Crystal & Space group & Case & Method & Remark & Binding energy of the complex (positive if association is favoured) [eV] \\
\hline
ruthenium metal & P6$_3$/mmc & pair of substitutional magnesium (replacing ruthenium) and interstitial oxygen atoms, 96-atom host supercell, defects separated by 1.79 Å, no host atom adjacent to both, 3 ruthenium atoms next to the oxygen & PBEsol on rescaled r2SCAN geometries & not checked against measurements & 1.079 \\
nickel monosilicide & Pnma & off-center N_Ni paired with off-center O_Ni, MnP-type lattice, 96-site supercell, 3.24 Å apart on sites 3.34 Å apart, with 1 host neighbour(s) in common, N next to 3 Si and 1 Ni, O next to 3 Si & PBEsol on rescaled r2SCAN geometries & not checked against measurements; may include binding to the vacancies beside the guests; the interaction reaches far, so further shells and periodic images may matter & -0.399 \\
Mo & Im-3m & Ru-F pair (Ru on Mo's site and F off-centre on a vacant Mo site), 108-site supercell, 3.30 Å apart, on lattice sites 3.15 Å apart, sharing 2 host neighbours, F beside 5 Mo & PBEsol on rescaled r2SCAN geometries & the same calculation in r2SCAN missed its lab check on indium's pairs in Cu and Ag; may include binding to the vacancy beside F & 0.261 \\
niobium metal & Im-3m & pair of hydrogen and oxygen interstitials, supercell: 108 sites, separation: 2.59 Å, shared host neighbors: 2, Nb neighbors: 4 for H, 6 for O & PBEsol on rescaled r2SCAN geometries & not checked against measurements & -0.073 \\
copper & Fm-3m & pair of substitutional cobalt (replacing copper) and interstitial boron atoms, 108-site supercell, pair separation 3.06 Å, 3 common host neighbors, B coordinated by 6 Cu & RPBE on rescaled r2SCAN geometries & not checked against measurements; the lone B has another site of nearly the same energy & 0.014 \\